First-principles data

Compound  Space group  Functional  Result
La3PTe2  C2/m  r2SCAN+rVV10  average Bader volume of La 24.0 Å³; average Bader volume of P 33.6 Å³; average Bader volume of Te 42.1 Å³
Zn2InGa6  P4/mmm  DFT-r2SCAN  average Bader volume of Zn 16.8 Å³; average Bader volume of In 23.7 Å³; average Bader volume of Ga 18.0 Å³
SbSCl (antimony sulfochloride)  Pnma  r2SCAN+rVV10  average Bader volume of Sb 20.9 Å³; average Bader volume of S 25.7 Å³; average Bader volume of Cl 29.2 Å³
Sr3Ag2Ge4  C2/m  DFT-r2SCAN  average Bader volume of Sr 20.2 Å³; average Bader volume of Ag 27.0 Å³; average Bader volume of Ge 28.9 Å³
TbPdGa  Pnma  DFT-r2SCAN  average Bader volume of Tb 17.3 Å³; average Bader volume of Pd 23.4 Å³; average Bader volume of Ga 18.1 Å³
Os2OBr8  C2/m  r2SCAN+rVV10  average Bader volume of Os 14.3 Å³; average Bader volume of O 12.5 Å³; average Bader volume of Br 33.9 Å³
ZrPtAuIn  F-43m  DFT-r2SCAN  average Bader volume of Zr 13.4 Å³; average Bader volume of Pt 23.2 Å³; average Bader volume of Au 21.8 Å³; average Bader volume of In 16.4 Å³
Ca3ScRhO6  R-3c  DFT-r2SCAN  average Bader volume of Ca 11.5 Å³; average Bader volume of Sc 8.8 Å³; average Bader volume of Rh 11.0 Å³; average Bader volume of O 13.1 Å³
SrAl12  I4/mmm  DFT-r2SCAN  average Bader volume of Sr 18.5 Å³; average Bader volume of Al 18.1 Å³
Rb2Se2O7  C2/c  DFT-r2SCAN  average Bader volume of Rb 26.1 Å³; average Bader volume of Se 9.0 Å³; average Bader volume of O 18.5 Å³
Bi2Rh2O7  Fd-3m  DFT-r2SCAN  average Bader volume of Bi 16.1 Å³; average Bader volume of Rh 11.4 Å³; average Bader volume of O 11.5 Å³
TiTaMo2  Fm-3m  DFT-r2SCAN  average Bader volume of Ti 10.1 Å³; average Bader volume of Ta 16.4 Å³; average Bader volume of Mo 19.1 Å³
Ag2AuZn6  C2/c  DFT-r2SCAN  average Bader volume of Ag 17.9 Å³; average Bader volume of Au 20.9 Å³; average Bader volume of Zn 13.4 Å³
Sr6AlSi2  C2/m  DFT-r2SCAN  average Bader volume of Sr 26.0 Å³; average Bader volume of Al 65.5 Å³; average Bader volume of Si 44.1 Å³
ScRhZnGa  F-43m  DFT-r2SCAN  average Bader volume of Sc 10.4 Å³; average Bader volume of Rh 20.4 Å³; average Bader volume of Zn 14.0 Å³; average Bader volume of Ga 15.8 Å³
ScAg6Zn5  Cmmm  DFT-r2SCAN  average Bader volume of Sc 11.0 Å³; average Bader volume of Ag 18.9 Å³; average Bader volume of Zn 14.0 Å³
LiTl2PS4  Fddd  r2SCAN+rVV10  average Bader volume of Li 3.4 Å³; average Bader volume of Tl 32.5 Å³; average Bader volume of P 9.8 Å³; average Bader volume of S 30.3 Å³
KCaZnF6  Imma  DFT-r2SCAN  average Bader volume of K 20.1 Å³; average Bader volume of Ca 11.8 Å³; average Bader volume of Zn 7.4 Å³; average Bader volume of F 15.2 Å³
Tl2MnBr3Cl  Immm  r2SCAN+U+rVV10  average Bader volume of Tl 32.5 Å³; average Bader volume of Mn 11.3 Å³; average Bader volume of Br 36.4 Å³; average Bader volume of Cl 26.7 Å³
La5Rh2Sb  I4/mcm  DFT-r2SCAN  average Bader volume of La 26.1 Å³; average Bader volume of Rh 29.8 Å³; average Bader volume of Sb 41.7 Å³
Ti8PdAu3  P4/mmm  DFT-r2SCAN  average Bader volume of Ti 13.0 Å³; average Bader volume of Pd 21.4 Å³; average Bader volume of Au 23.4 Å³
Co7Sn8  P2/m  DFT-r2SCAN  average Bader volume of Co 13.4 Å³; average Bader volume of Sn 20.4 Å³
Nb5Mo4Cu  P4/mmm  DFT-r2SCAN  average Bader volume of Nb 15.1 Å³; average Bader volume of Mo 18.2 Å³; average Bader volume of Cu 15.1 Å³
Cu6ZrWS8  F-43m  DFT-r2SCAN  average Bader volume of Cu 14.2 Å³; average Bader volume of Zr 12.8 Å³; average Bader volume of W 13.7 Å³; average Bader volume of S 27.5 Å³